DFT results

We ran HSE06 on r²SCAN geometries on Si-substituted GaP (F-43m, Ga-site dopant fraction 6.25%, dopant concentration 1.5×10²¹ cm⁻³) (neutral dopants on a regular lattice, r2SCAN cell of the dopant-free crystal, SOC off) (remark: this method missed its lab check; the sampled k-points may miss some valleys) and found that its Drude effective mass of the pure host with as many conduction electrons on a homogeneous positive background is 0.405 m0 and its unscreened plasma energy ħω_p of the undoped host at the same electron density in jellium is 2.29 eV.